DFT results

InGaZnO4 quenched into the amorphous state at 270 K ps⁻¹, Zn atom (bonded to 4 O; 3.46 Å from the defect) at an O vacancy (charge 0; the missing O was bonded to 1 In and 2 Zn; nearest metals Zn at 1.4 Å, In at 1.7 Å, Zn at 1.8 Å, In at 3.2 Å and Zn at 3.5 Å) / r²SCAN (remark: such values missed their lab check; a learned potential made the glass; the structure isn't a minimum in HSE06; the sign means little, as η is near 1) / ⁶⁷Zn quadrupole coupling C_Q (eQV_zz/h) -16.8 MHz / EFG asymmetry parameter η 0.95